formula  case  functional  remark  result
SiH3SiHSiH3 adsorbed on Ni-terminated δ-Ni2Si(100) (axes b < a < c) precovered with 5.7 CO per nm²  lateral cell area: 1.05 nm²  RPBE//rev-vdW-DF2  the same calculation in rev-vdW-DF2 missed its lab check on clean surfaces; the layer rearranges into a higher form than its reference, and a lower one may exist; an adsorbate has partly split  formation energy (against SiH4(g) and H2(g)) 0.10 eV
Al(CH3)2_ad on the NiAl(110) facet terminated by both Al and Ni and already bearing CH3 at a surface density of 5.3 nm⁻²  lateral cell area: 0.94 nm²  rev-vdW-DF2  this method missed its lab check on clean surfaces  formation energy (against Al(s), CH4(g) and H2(g)) 0.13 eV; change in adsorption energy from the clean surface (positive if weaker) -0.08 eV
amorphous gallium zinc oxide (Ga:Zn = 1:1 in atomic ratio) with interstitial fluorine  site where it relaxes to a fluoride ion in the -1 charge state, F coordinated to Ga (1.88 Å) and Zn (2.14 Å), Fermi level at the CBM, relative to ½F2  r²SCAN  a learned potential made the glass; not checked against measurements; one site in one model  formation energy (charge -1) -3.53 eV
CH2C(CH2)NH adsorbed on Hf/N-terminated HfN(100)  -  optB88-vdW//rev-vdW-DF2  the same calculation in rev-vdW-DF2 missed its lab check  formation energy (against CH4(g), NH3(g) and H2(g)) 1.27 eV
F-precovered Rh(111) (9.9 F per nm²) with adsorbed HCO  lateral cell area: 1.01 nm²  optB88-vdW//rev-vdW-DF2  the same calculation in rev-vdW-DF2 missed its lab check on clean surfaces  formation energy (against CH4(g), H2O(g) and H2(g)) 1.39 eV
atomic H adsorbed on Ni/Si-terminated NiSi(111) precovered with 1.3 iPr-amd per nm²  1.54 nm² cell, iPr-amd: N,N'-diisopropylacetamidinate  r2SCAN+rVV10//rev-vdW-DF2  the same calculation in rev-vdW-DF2 missed its lab check on clean surfaces  formation energy (against H2(g)) -0.72 eV
Hf(cyclo[CCHCHCHCH])(CH3)2Cp adsorbed on Si-terminated HfSi(210) (axes b < c < a)  -  RPBE//rev-vdW-DF2  the same calculation in rev-vdW-DF2 missed its lab check; an adsorbate's ring lies on the surface, and has nearly left its metal  formation energy (against Hf(s), CH4(g) and H2(g)) 13.50 eV
cyclic C(CHC)CCHCHCH adsorbed on Al-terminated Ni2Al3(10-11)  -  optB88-vdW//rev-vdW-DF2  the same calculation in rev-vdW-DF2 missed its lab check  formation energy (against CH4(g) and H2(g)) 7.24 eV
cyclo[CCHCH2CHCHCHCHCH] adsorbed on Al/Cu-terminated θ-CuAl2(101)  -  RPBE//rev-vdW-DF2  the same calculation in rev-vdW-DF2 missed its lab check  formation energy (against CH4(g) and H2(g)) 11.32 eV
cyclo[C(O)CCH2CHCCCH2CH2] adsorbed on Ir(100)  -  r2SCAN+rVV10//rev-vdW-DF2  the same calculation in rev-vdW-DF2 missed its lab check  formation energy (against H2O(g), CH4(g) and H2(g)) 7.24 eV
tin substituting for gallium near the interface of amorphous SiO2 on amorphous InGaZnO4, model 2  3.5 Å into the amorphous InGaZnO4 from interface 1, at a site bonded to 4 O, Fermi level at the VBM of amorphous InGaZnO4, against grey Sn and α-Ga  r²SCAN  one site in one model; not checked against measurements  formation energy (charge +1) 0.17 eV
CHC adsorbed on Ru(10-15) precovered with 8.9 O per nm²  1.35 nm² cell  r2SCAN+rVV10//rev-vdW-DF2  the same calculation in rev-vdW-DF2 missed its lab check on clean surfaces; the layer rearranges into a higher form than its reference, and a lower one may exist; the search may have missed a lower arrangement of the layer  formation energy (against CH4(g) and H2(g)) 2.82 eV; change in adsorption energy from the clean surface (positive if weaker) 1.37 eV